Calculated properties

Calculations on the clean RuAl(110) surface after uptake of 23.9 O atoms/nm² (cell area 1.00 nm²) with r2SCAN+rVV10 (remark: a rebuilt layer, which a real surface needn't reach; from a provisional projection; r2SCAN+rVV10's magnetism here may be an artefact) yield a mean ICOHP of the intact back bonds to Ru before the modification (surface Al bonded to 4 O of the added atoms) of -1.80 eV and a mean ICOHP of the intact back bonds to Ru after the modification (surface Al bonded to 4 O of the added atoms) of -1.41 eV.
With r2SCAN+rVV10, we obtain for N-covered Ru(0001) at a coverage of 15.9 N atoms/nm², starting from the clean surface (cell area 0.76 nm²) (remark: a rebuilt layer, which a real surface needn't reach; from a provisional projection) a mean ICOHP of the intact back bonds to Ru before the modification (surface Ru bonded to 1 N of the added atoms) of -1.50 eV and a mean ICOHP of the intact back bonds to Ru after the modification (surface Ru bonded to 1 N of the added atoms) of -1.34 eV.